Simulation summary

| crystal | symmetry | system | theory | remark | result |
|---|---|---|---|---|---|
| BaLaAl$_2$Ge$_2$ | #164 | - | HISS | - | DOS within ~0.4 eV of E$_F$ 0.350 states/eV per atom |
| Pb3Mn3P2TeO14 | P321 | neutral Te-on-Pb antisite, 46-atom cell, from the pure elements | DFT (PBEsol) | not the ground state | E$_f$ 2.4 eV |
| Mg$_2$PdSn$_2$ | #141 | (001) surface plane, 4.9-Å-thick slab | N12 | - | γ$_{surf}$ 0.9 J/m2 |
| manganese | #194 | (0001) surface plane, 9.9-Å-thick slab | vdW-DF3-opt1 | - | γ$_{surf}$ 3.0 J/m2 |
| NiCu$_2$Si | #119 | (100) surface plane, 7.2-Å-thick slab | HSE06 hybrid DFT | - | vacuum work function 4.7 eV |
| Sr6Zn5Al | Cmmm | (100) surface, 8.1 Å film | HSE06 hybrid DFT | - | DOS within ~0.2 eV of E$_F$ 0.758 states/eV per atom |
| PdNi$_2$ | #71 | (100) surface plane, 6.5-Å-thick slab | DFT-LDA | - | vacuum work function 4.9 eV |
| Sc$_2$Rh$_4$ZnAgB | #107 | - | HISS | - | bulk modulus B 168 GPa |